Within r2SCAN, Zr incorporated on the Sn sublattice in rutile stannic oxide (space group P42/mnm) (charge 0, atom: Sn with 6 O at 2.05 to 2.07 Å, 3.7 Å from the defect) is found to have a net Bader charge on Sn in the ground state of 2.58 e and a defect-induced change in the Bader charge on tin of 0.00 e.